Computed values

[HSE06 with spin–orbit coupling] ZnO/Cd0.25Zn0.75O heterostructure grown on ZnO(0001) (remark: this method failed a lab check: barrier for holes): hole barrier from the first layer into the second = -0.0613 eV